RbKZnSi (Amm2) was studied in SevenNet-0+D3(BJ) (machine-learned potential), where its bulk modulus equals 17 GPa.